Computed values

The band of the antisymmetric deformation of CH3 bonded to N (mixed with the antisymmetric deformation of CH3 bonded to C; scissor of CH2 bonded to C and N; the higher in wavenumber of 2 such; 4 modes per cell) at the reacting site after the step Ge-H* + Hf(NEtMe)4 → Ge-Hf(NEtMe)3* + HNEtMe on Ge(100)-(2×1) with the dangling bond of each dimer atom saturated by H (1.3 nm² cell) was studied in r2SCAN+rVV10 (remark: the product may have lower forms), where its harmonic wavenumber of the band's lowest mode equals 1493 cm-1 and its harmonic wavenumber of the band's highest mode equals 1506 cm-1.
Within r2SCAN+rVV10, the band of the antisymmetric C-H stretch of CH3 bonded to Ge (2 modes per cell) at the reacting site after the step SiH3CH3(g) → SiH3* + CH3* (at the two atoms of one dimer (bare Ge and bare Ge)) on otherwise H-covered Si(001)-2×1 (2.4 nm² cell) (remark: the product may have lower forms) is found to have a harmonic wavenumber of the band's lowest mode of 3125 cm-1 and a harmonic wavenumber of the band's highest mode of 3131 cm-1.
Within r2SCAN+rVV10, the band of the rock of CH3 bonded to N (mixed with the rock of CH3 bonded to C; the lower in wavenumber of 2 such; 5 modes per cell) at the reacting site after the step N-H* + Hf(NEtMe)4 → N-Hf(NEtMe)3* + HNEtMe on SiO2(101) (α-cristobalite, 4.9 NH2/nm²) (1.6 nm² cell) (remark: such values missed their lab check in r2SCAN+rVV10; one of several forms of this termination; the product may have lower forms) is found to have a harmonic wavenumber of the band's lowest mode of 1097 cm-1, a harmonic wavenumber of the band's highest mode of 1130 cm-1, a harmonic wavenumber (as seen by a field normal to the surface) of 1103 cm-1 and a harmonic wavenumber (as seen by a field parallel to the surface) of 1108 cm-1.
Within r2SCAN+rVV10, the band of the Hf-F stretch of F bonded to two Hf (mixed with the skeletal bend at Hf bonded to four F and three O; 2 modes per cell) on a-HfO2 surface at a coverage of 6.7 F atoms per nm² (1.2 nm² cell) (remark: such values missed their lab check in r2SCAN+rVV10; one small patch, and a learned potential made the glass; less sure, as it couples to atoms that were held) is found to have a harmonic wavenumber of the band's lowest mode of 445 cm-1 and a harmonic wavenumber of the band's highest mode of 466 cm-1.